First-principles data

[r²SCAN+rVV10] Ge2Si5C5Sn2 in R3m: D(E) averaged from about 0.4 eV below to about 0.4 eV above EF = 0.124 states/eV per atom
[r²SCAN+D3(BJ)] germanium(IV) sulfide in P4_2/nmc, substitutional Cu on the Ge site (Cu_Ge), 1 out of 8 (remark: doubtful: the moment doesn't fit the electron count, so bands are partly filled on this k-mesh): calculated width of the largest electronic gap close to EF = 1.151 eV, calculated electronic gap between occupied and empty levels = 0.000 eV; vs experiment: undoped GeS2 (phase not stated): band gap = 3.4 eV
[SevenNet-l3i5 (machine-learned potential)] Ca3Ir2Ge4 in C2/m: lowest optical-branch frequency at the BZ center (negative for an imaginary mode) = 48.76 cm-1
[r2SCAN] rhombohedral double perovskite TaBiBa2O6, substitutional Ag on the Bi site (Ag_Bi), 1 out of 4: lattice parameter along the a axis = 6.031 Å, unit-cell parameter c = 14.66 Å, ⟨d⟩ from the doped site to its 6 NNs = 2.290 Å, relative variation of the volume per atom = -2.409 %
[PBEsol] LaAuGaAl2 in Imm2: enthalpy of formation = -0.7 eV per atom
[PBEsol] In2Y3La in Pmc2_1: lowest optical-branch frequency at the BZ center (negative for an imaginary mode) = -54.61 cm-1
[BEEF-vdW] Ni2Nb2GeSi in P4mm: D(E) averaged from about 0.4 eV below to about 0.4 eV above EF = 0.723 states/eV per atom
[HSE06+D3(BJ)] 2H-TaS2 in P63/mmc, Sb substituting for S, 1 in 16 (remark: doubtful: the cells may differ in a second way, such as a distortion that only some of them made, so their differences needn't come from the stated change): D(E) averaged from about 0.4 eV below to about 0.4 eV above EF = 0.421 states/eV per atom
[PBEsol] platinum monosulfide in P4_2/m, substitutional Sn on the S site (Sn_S), 1 out of 16: substitution energy E_sub = 2.1 eV
[PBEsol] (001)-oriented SnAu surface in Pnma, 8.3 Å thin film: surface energy per unit area = 0.6 J/m2
[PBEsol] HfGe2SiO8 in C2/m, neutral Si-on-Ge antisite, 24-atom cell, from the pure elements: energy of formation = -2.6 eV
[r²SCAN+D3(BJ)-ATM] SnTaSe4 in C2/m (remark: doubtful: the average over energy may be far from the value at the Fermi level itself, and can even change the other way): D(E) averaged from about 0.4 eV below to about 0.4 eV above EF = 0.312 states/eV per atom
[PBEsol] AgPdZrMg in F-43m, neutral Mg antisite on the Zr site (Mg_Zr), pure-element reservoirs, 32-atom supercell: energy of formation = 0.0 eV
[HSE06] (10-10)-oriented Rh2BaSb surface in R-3m, 6.5 Å thin film (remark: doubtful): D(E) averaged from about 0.2 eV below to about 0.2 eV above EF = 0.577 states/eV per atom
[r2SCAN] (11-20)-oriented Al3InN2P2 surface in P3m1, 8.8 Å thin film: calculated smallest direct gap = 0.792 eV
[r²SCAN-L] SnIn7As5Sb in P1, distant pair: calculated electronic gap between occupied and empty levels = 0.000 eV